DFT results

a-Al2O3/a-InGa3Zn2O8 interface with a nearby oxygen vacancy, 4.9 Å into the amorphous InGa3Zn2O8 from interface 1 by TASK (remark: one site in one model; a metastable level in HSE06; the glass itself may hold the carrier; a lower structure may be missing; the same calculation in HSE06 missed its lab check) → transition level above valence band of amorphous InGa3Zn2O8 (+2/+1) 2.07 eV